Within DFT-r2SCAN, Sr2PdPt4As3 (No. 115) is found to have a mean Bader basin volume (Sr) of 17.6 Å³, a mean Bader basin volume (Pd) of 18.4 Å³, a mean Bader basin volume (Pt) of 22.6 Å³ and a mean Bader basin volume (As) of 18.2 Å³. Ti2Ni2Sn (P4/mbm) was studied in DFT-r2SCAN, where its mean Bader basin volume (Ti) equals 10.2 Å³, its mean Bader basin volume (Ni) equals 15.9 Å³ and its mean Bader basin volume (Sn) equals 21.5 Å³.